a Si vacancy near the interface of SiO2 on 4H-SiC(11-20), 2.3 Å into the 4H-SiC from interface 1, at a site bonded to 4 C by HSE06 (remark: one site in one model; the defect moves or rebonds away from this site; its rebonding leaves an atom further out short of a bond; this method missed its lab check) => E_opt(+2 → +1) above EV of 4H-SiC 1.49 eV, E(q = +1, geometry of q = +2) − E(q = +1, relaxed geometry) 0.39 eV, E_opt(+1 → +2) above EV of 4H-SiC 0.73 eV, E(q = +2, geometry of q = +1) − E(q = +2, relaxed geometry) 0.38 eV, configuration coordinate displacement ΔQ for the +2/+1 transition 0.8 amu^½ Å